Calculated properties

compound & symmetry & system & method & remark & result & measured \\
\hline
Ba7PbMn6O20 & Cm & temperature: 300 & Boltzmann equation in the hybrid HSE06 & without scattering by spins & orientationally averaged κ$_{ph}$ at T = 300 K from the BTE with HSE06 force constants 1.42 W/m-K; min. principal κ$_L$ (300 K, BTE, HSE06) 0.81 W/m-K; anisotropy factor κ$_{lat}$(max)/κ$_{lat}$(min) at T = 300 K from the BTE with the HSE06 hybrid functional 2.45 & - \\
Li6C3Cl2 & P21/c & temperature: 300 & Boltzmann equation in the hybrid HSE06 & - & orientationally averaged κ$_{ph}$ at T = 300 K from the BTE with HSE06 force constants 2.13 W/m-K; min. principal κ$_L$ (300 K, BTE, HSE06) 1.92 W/m-K; anisotropy factor κ$_{lat}$(max)/κ$_{lat}$(min) at T = 300 K from the BTE with the HSE06 hybrid functional 1.21; HSE06-BTE average phonon linewidth normalized by frequency at 300 K 7.13 %; wave-like tunneling fraction of κ$_L$ at 300 K from the Boltzmann transport equation with HSE06 32.87 % & - \\
w-boron nitride & P6$_3$mc, no. 186 & temperature: 300, grain: 20 & Boltzmann equation in the hybrid HSE06 & - & orientationally averaged κ$_{ph}$ at T = 300 K from the BTE with HSE06 force constants 771.00 W/m-K; min. principal κ$_L$ (300 K, BTE, HSE06) 726.34 W/m-K; anisotropy factor κ$_{lat}$(max)/κ$_{lat}$(min) at T = 300 K from the BTE with the HSE06 hybrid functional 1.09; HSE06-BTE average phonon linewidth normalized by frequency at 300 K 0.04 %; wave-like tunneling fraction of κ$_L$ at 300 K from the Boltzmann transport equation with HSE06 0.02 %; directionally averaged HSE06 κ$_L$ at 300 K with 20 nm grains 62.0 W/m-K & BN (phase not stated): thermal conductivity 60 W/(m K) (ceramic, 298 to 373 K) \\
osarsite (OsAsS) & - & temperature: 300 & Boltzmann equation in the hybrid HSE06 & - & orientationally averaged κ$_{ph}$ at T = 300 K from the BTE with HSE06 force constants 48.01 W/m-K; min. principal κ$_L$ (300 K, BTE, HSE06) 43.00 W/m-K; anisotropy factor κ$_{lat}$(max)/κ$_{lat}$(min) at T = 300 K from the BTE with the HSE06 hybrid functional 1.29; HSE06-BTE average phonon linewidth normalized by frequency at 300 K 0.26 %; wave-like tunneling fraction of κ$_L$ at 300 K from the Boltzmann transport equation with HSE06 0.20 % & - \\
tristrontium tungstate & P2$_1$/c, no. 14 & temperature: 300 & Boltzmann equation in the hybrid HSE06 & - & orientationally averaged κ$_{ph}$ at T = 300 K from the BTE with HSE06 force constants 1.17 W/m-K; min. principal κ$_L$ (300 K, BTE, HSE06) 1.11 W/m-K; anisotropy factor κ$_{lat}$(max)/κ$_{lat}$(min) at T = 300 K from the BTE with the HSE06 hybrid functional 1.10; HSE06-BTE average phonon linewidth normalized by frequency at 300 K 4.86 %; wave-like tunneling fraction of κ$_L$ at 300 K from the Boltzmann transport equation with HSE06 47.32 % & - \\
calcium cobalt nitride CaCoN & P4$_2$/mmc, no. 131 & temperature: 300 & Boltzmann equation in the hybrid HSE06 & without scattering by spins, k-mesh untested & orientationally averaged κ$_{ph}$ at T = 300 K from the BTE with HSE06 force constants 19.79 W/m-K; min. principal κ$_L$ (300 K, BTE, HSE06) 7.54 W/m-K; anisotropy factor κ$_{lat}$(max)/κ$_{lat}$(min) at T = 300 K from the BTE with the HSE06 hybrid functional 3.44 & - \\
lutetium copper iron oxide Lu$_2$Cu$_3$FeO$_6$ & C2/m, no. 12 & temperature: 300, grain: 50 & Boltzmann equation in the hybrid HSE06 & without scattering by spins & orientationally averaged κ$_{ph}$ at T = 300 K from the BTE with HSE06 force constants 12.95 W/m-K; min. principal κ$_L$ (300 K, BTE, HSE06) 9.82 W/m-K; anisotropy factor κ$_{lat}$(max)/κ$_{lat}$(min) at T = 300 K from the BTE with the HSE06 hybrid functional 1.92; directionally averaged HSE06 κ$_L$ at 300 K with 50 nm grains 4.1 W/m-K & - \\
thulium copper zinc sulfide TmCuZnS$_3$ & R3m, no. 160 & temperature: 300 & Boltzmann equation in the hybrid HSE06 & - & orientationally averaged κ$_{ph}$ at T = 300 K from the BTE with HSE06 force constants 4.35 W/m-K; min. principal κ$_L$ (300 K, BTE, HSE06) 3.26 W/m-K; anisotropy factor κ$_{lat}$(max)/κ$_{lat}$(min) at T = 300 K from the BTE with the HSE06 hybrid functional 1.50; HSE06-BTE average phonon linewidth normalized by frequency at 300 K 3.45 %; wave-like tunneling fraction of κ$_L$ at 300 K from the Boltzmann transport equation with HSE06 3.59 % & - \\
orthorhombic-I HfO2 & Pbca & temperature: 300 & Boltzmann equation in the hybrid HSE06 & - & orientationally averaged κ$_{ph}$ at T = 300 K from the BTE with HSE06 force constants 14.64 W/m-K; min. principal κ$_L$ (300 K, BTE, HSE06) 13.49 W/m-K; anisotropy factor κ$_{lat}$(max)/κ$_{lat}$(min) at T = 300 K from the BTE with the HSE06 hybrid functional 1.16; HSE06-BTE average phonon linewidth normalized by frequency at 300 K 1.41 %; wave-like tunneling fraction of κ$_L$ at 300 K from the Boltzmann transport equation with HSE06 3.52 % & HfO2 (monoclinic, P21/c): thermal conductivity 1.14 W/(m K) \\
ordered Ge$_{2.5}$Si$_{3.5}$As & P3m1, no. 156 & temperature: 300 & Boltzmann equation in the hybrid HSE06+D3 & - & orientationally averaged κ$_{ph}$ at T = 300 K from the BTE with HSE06 force constants 47.37 W/m-K; min. principal κ$_L$ (300 K, BTE, HSE06) 7.61 W/m-K; anisotropy factor κ$_{lat}$(max)/κ$_{lat}$(min) at T = 300 K from the BTE with the HSE06 hybrid functional 8.84; HSE06-BTE average phonon linewidth normalized by frequency at 300 K 0.25 %; wave-like tunneling fraction of κ$_L$ at 300 K from the Boltzmann transport equation with HSE06 0.17 % & - \\
cubic gadolinium digermanate & - & temperature: 300 & Boltzmann equation in the hybrid HSE06 & without scattering by spins & orientationally averaged κ$_{ph}$ at T = 300 K from the BTE with HSE06 force constants 5.97 W/m-K; min. principal κ$_L$ (300 K, BTE, HSE06) 5.97 W/m-K; anisotropy factor κ$_{lat}$(max)/κ$_{lat}$(min) at T = 300 K from the BTE with the HSE06 hybrid functional 1.00 & - \\
copper mercury gallium selenide CuHg$_2$GaSe$_4$ & I$\bar{4}$2m, no. 121 & temperature: 300 & Boltzmann equation in the hybrid HSE06 & - & orientationally averaged κ$_{ph}$ at T = 300 K from the BTE with HSE06 force constants 1.37 W/m-K; min. principal κ$_L$ (300 K, BTE, HSE06) 1.03 W/m-K; anisotropy factor κ$_{lat}$(max)/κ$_{lat}$(min) at T = 300 K from the BTE with the HSE06 hybrid functional 1.49; HSE06-BTE average phonon linewidth normalized by frequency at 300 K 5.20 %; wave-like tunneling fraction of κ$_L$ at 300 K from the Boltzmann transport equation with HSE06 8.00 % & - \\
KCoMn2O6 & P-31m & temperature: 300 & Boltzmann equation in the hybrid HSE06 & without scattering by spins & orientationally averaged κ$_{ph}$ at T = 300 K from the BTE with HSE06 force constants 25.88 W/m-K; min. principal κ$_L$ (300 K, BTE, HSE06) 1.99 W/m-K; anisotropy factor κ$_{lat}$(max)/κ$_{lat}$(min) at T = 300 K from the BTE with the HSE06 hybrid functional 19.05 & - \\
magnesium zinc vanadium oxide Mg$_4$Zn$_5$V$_6$O$_{24}$ & I$\bar{4}$, no. 82 & temperature: 300 & Boltzmann equation in the hybrid HSE06 & - & orientationally averaged κ$_{ph}$ at T = 300 K from the BTE with HSE06 force constants 1.17 W/m-K; min. principal κ$_L$ (300 K, BTE, HSE06) 0.86 W/m-K; anisotropy factor κ$_{lat}$(max)/κ$_{lat}$(min) at T = 300 K from the BTE with the HSE06 hybrid functional 1.55; mean phonon Γ/ω (HSE06, 300 K) 6.9 %; proportion of κ$_{lat}$ carried by interband phonon tunnelling at 300 K in HSE06 73 % & - \\
2H-CuAlO2 & P63/mmc & temperature: 300 & Boltzmann equation in the hybrid HSE06 & - & orientationally averaged κ$_{ph}$ at T = 300 K from the BTE with HSE06 force constants 61.28 W/m-K; min. principal κ$_L$ (300 K, BTE, HSE06) 51.44 W/m-K; anisotropy factor κ$_{lat}$(max)/κ$_{lat}$(min) at T = 300 K from the BTE with the HSE06 hybrid functional 1.57; HSE06-BTE average phonon linewidth normalized by frequency at 300 K 0.76 %; wave-like tunneling fraction of κ$_L$ at 300 K from the Boltzmann transport equation with HSE06 0.40 % & CuAlO2 (delafossite, R-3m): thermal conductivity 3.5 W/(m K) (298 K) \\
MgNiO2 & R-3m & temperature: 300 & Boltzmann equation in the hybrid HSE06 & without scattering by spins & orientationally averaged κ$_{ph}$ at T = 300 K from the BTE with HSE06 force constants 24.56 W/m-K; min. principal κ$_L$ (300 K, BTE, HSE06) 21.54 W/m-K; anisotropy factor κ$_{lat}$(max)/κ$_{lat}$(min) at T = 300 K from the BTE with the HSE06 hybrid functional 1.21 & - \\